3R β-CuCNS [R3m], Ti-for-Cu substitution, site fraction 1/16 by LDA (remark: doubtful: it includes the strain energy of another functional's geometry) → energy of substitution 1.14 eV
Ca2Co3O8 [C2/m], N substituting for O (site 1 of 3), 1 in 16 by r2SCAN → energy of substitution 3.68 eV
Co8Ge5Si3 [R3], Zn-for-Co substitution (site 4 of 4), site fraction 1/16 by SevenNet-0 (machine-learned potential) → energy of substitution 1.60 eV
K5CuSb2 [R-3m], Ag-for-Cu substitution, site fraction 1/4 by LDA (remark: doubtful: it includes the strain energy of another functional's geometry) → energy of substitution -0.42 eV
LiHFeAsO5 [P-1], P substituting for O (site 4 of 5), 1 in 20 by HSE06 (remark: not the ground state; doubtful: it includes the strain energy of another functional's geometry) → energy of substitution 5.24 eV
Hf4S2Se5Te [Pm], Bi substituting for Se (site 4 of 5), 1 in 20 by rev-vdW-DF2 (remark: doubtful: it includes the strain energy of another functional's geometry) → energy of substitution 2.74 eV
ScAgCuAl [F-43m], Cd-for-Al substitution, site fraction 1/8 by r2SCAN → energy of substitution 0.61 eV
Ta4N5 [I4/m], Sb substituting for Ta, 1 in 16 by r²SCAN+SOC (remark: doubtful: it includes the strain energy of another functional's geometry) → energy of substitution 6.72 eV
AgIn2Po3At [P1], Zn substituting for In (next to 4 Po), 1 in 8 by HSE06 (remark: doubtful: it includes the strain energy of another functional's geometry) → energy of substitution 0.60 eV
rock-salt niobium monocarbide, W-for-Nb substitution, site fraction 1/16 by PET-OMat-S (machine-learned potential) → energy of substitution 1.50 eV
Pt4Cu2Al9 [P3m1], Ga-for-Al substitution (site 6 of 9), site fraction 1/27 by PET-OMat-S (machine-learned potential) → energy of substitution 0.43 eV
D03 Cu3Al, Ir-for-Al substitution, site fraction 1/8 by PBEsol → energy of substitution 1.30 eV